DFT results

| Formula | Symmetry | Case | Functional | Work function [eV] |
|---|---|---|---|---|
| monoclinic BiTeS (110) | C2/m, No. 12 | 12.3 Å film | DFT-PBEsol | 4.4 |
| cubic AlWTi2 (110) | Fm-3m, No. 225 | 8.9 Å film | DFT-r2SCAN | 4.5 |